Simulation summary

| crystal | space group | functional | result |
|---|---|---|---|
| monoclinic BiPb3Ba4O12 | P2/m | r2SCAN meta-GGA | mean atomic volume 16.0 A^3/atom |
| monoclinic GaLaTe2 | P21/m | r2SCANh | formation energy -1.30 eV per atom |